Calculations on MgY3O (space group #221) with DFT (LDA) yield a frequency of the lowest Γ-point optical mode (negative values denote imaginary frequencies) of 129.9 cm-1.

With DFT (PBEsol), we obtain for CaMn2As2 (space group #164) (remark: not the ground state) a net spin moment of 0.87 μB/atom.